First-principles data

formula; symmetry; system; theory; remark; result
Ti8Cd2CuAg; Pmm2, No. 25; -; r2SCAN; -; average DOS within approximately ±0.4 eV of the Fermi level 0.880 states/eV per atom
Ba2Nb5O9; P4/mmm; Au substituting for Nb (5-fold site), 1 in 10; r2SCAN; -; average DOS within approximately ±0.4 eV of the Fermi level 0.122 states/eV per atom
Hf3ZrRu4; Pmmm, No. 47; neutral Ru monovacancy (V_{Ru}) (next to 6 Hf and 2 Zr), supercell size: 32 atoms, reference: pure elements; PET-OMat-S (machine-learned potential); -; E_form 2.47 eV
hexagonal Cr2N; -; B incorporated on the N sublattice (B_{N}) (site 1 of 2), 16.7% B-doped; HSE06; -; average DOS within approximately ±0.4 eV of the Fermi level 0.665 states/eV per atom
Sn2SiGe2(010) surface; C2/m, No. 12; slab thickness = 7.6 Å; OFR2; -; average DOS within approximately ±0.2 eV of the Fermi level 0.500 states/eV per atom
Sn2TiO4; P4_2/mbc, No. 135; Sc incorporated on the Sn sublattice (Sc_{Sn}), 1-in-8 replacement; r2SCAN; -; "total spin moment per cell 0.944 μB; maximum local spin moment 0.283 μB"
NbNi4; Imma; -; HSE06; doubtful: it includes the strain energy of another functional's geometry; E_form -0.09 eV per atom
MgMnAu2; -; (110) film, thickness ≈ 9 Å; r2SCAN; -; total magnetic moment per atom 1.12 Bohr magnetons per atom
Ca2Mg2Cu; R-3m; -; BLYP; -; average DOS within approximately ±0.2 eV of the Fermi level 0.607 states/eV per atom
Mg4CdTe5; R3m; neutral Te vacancy (site 1 of 5), 30-atom cell, from the pure elements; PBEsol; -; E_form 3.05 eV
InFeF3; Pm-3m, No. 221; Rh incorporated on the Fe sublattice (Rh_{Fe}), 1-in-7 replacement; BEEF-vdW; doubtful: it includes the strain energy of another functional's geometry; energy of substitution 1.28 eV
MoGeSi; P4/nmm, No. 129; -; r2SCAN; -; average DOS within approximately ±0.2 eV of the Fermi level 0.120 states/eV per atom
Zr3Zn4In2; C2/m, No. 12; -; MACE-MPA-0 (machine-learned potential); -; volume per atom 18.9 Å³/atom
HgSb2; I41/amd; -; r2SCAN; -; "a-axis length 5.863 Å; lattice parameter c 9.569 Å; density ρ 8.968 g cm⁻³; mean nearest-neighbour distance 3.017 Å; shortest interatomic distance 2.993 Å"
HfCl2Br2; P2/c; Bi substituting for Hf, 1 in 6; HSE06+D3(BJ); -; energy of substitution 5.97 eV
Cu3NbSe3Te; R3m, No. 160; S incorporated on the Te sublattice (S_{Te}), 1-in-4 replacement; PBEsol; -; energy of substitution -0.72 eV
MnRu5; Amm2, No. 38; -; PBEsol; -; average DOS within approximately ±0.4 eV of the Fermi level 0.904 states/eV per atom
Cu2Sb-type MnAlGe; P4/nmm, No. 129; Si incorporated on the Mn sublattice (Si_{Mn}), 1-in-8 replacement; HSE06; doubtful: it includes the strain energy of another functional's geometry; energy of substitution 1.10 eV
CaGe2O5; P-1; Mn substituting for Ge (site 3 of 3), 1 in 8; LDA; doubtful: it includes the strain energy of another functional's geometry; energy of substitution 1.22 eV
Nb6InS8; P3, No. 143; neutral In-on-S antisite defect (In_{S}) (site 4 of 4), periodic cell with 30 atoms; r2SCAN; doubtful: a reported test of magnetic order or of stability may not show what is said of it; max. displacement of host atoms 0.844 Å
TiCu3Al2; P63/mmc; -; EAM (force field); doubtful: it relaxed to a cell whose proportions differ from the given one's by over 8%; min. optical phonon freq. at Γ (imag. as negative) -71.68 cm-1
LiCdHgGaTe4; I-4; -; PET-MAD-S 1.6 (machine-learned potential); -; bulk modulus K 33 GPa
Y2Co3Ge; R-3m, No. 166; Zr incorporated on the Y sublattice (Zr_{Y}), 1-in-8 replacement; HSE06; -; energy of substitution -0.28 eV
Mg2Sc6N; Fm-3m; neutral Sc interstitial, 36-atom cell; PBEsol; -; average DOS within approximately ±0.4 eV of the Fermi level 1.147 states/eV per atom
Sr2Pd4As3Sb; P-4m2, No. 115; neutral Sb-on-Pd antisite defect (Sb_{Pd}) (site 1 of 3), supercell size: 30 atoms, reference: pure elements; PBEsol; -; E_form 1.41 eV
PbSnS2; P21/c; sheet, 1 layer; r2SCAN; -; electron affinity χ 2.70 eV
hexagonal Ga2S3; P6_1, No. 169; As incorporated on the Ga sublattice (As_{Ga}) (site 1 of 2), 1-in-12 replacement; HSE06; doubtful: it includes the strain energy of another functional's geometry; energy of substitution 2.61 eV
CoTe2(110) surface; C2/m, No. 12; slab thickness = 10.0 Å; LDA; -; average DOS within approximately ±0.2 eV of the Fermi level 0.685 states/eV per atom
Rh3CuAl4; Pmmm, No. 47; neutral Al-on-Rh antisite defect (Al_{Rh}) (site 1 of 2), supercell size: 32 atoms, reference: pure elements; PBEsol; -; E_form 2.44 eV
Hf4Se7Te; P3m1, No. 156; Sb incorporated on the Se sublattice (Sb_{Se}) (site 6 of 7), 1-in-21 replacement; HSE06+D3(BJ); doubtful: it includes the strain energy of another functional's geometry; energy of substitution 3.09 eV
YGa3Al2(11-20) surface; P-3m1, No. 164; slab thickness = 4.5 Å; PBEsol; -; electron work function 4.14 eV
In2Ga2PSb3(11-20) surface; P3m1, No. 156; slab thickness = 4.3 Å; HISS+SOC; -; ionization energy 5.69 eV